First-principles data

LDA run on In2Sb2Te3Se3 (space group Pm) (remark: doubtful: it includes the strain energy of another functional's geometry) finished: formation energy per atom = -0.22 eV per atom
r2SCAN run on YNbN2 (space group R-3m) finished: cell volume per atom = 12.3 A^3/atom